Calculated properties

HSE06 run on alpha-Al₂O₃, Re_{Al}, net spin moment: 1 μB for charge -1, 0 μB for charge -2 (remark: such values missed their lab check) finished: emission width at 0 K (hole capture at charge -2) = 0.68 eV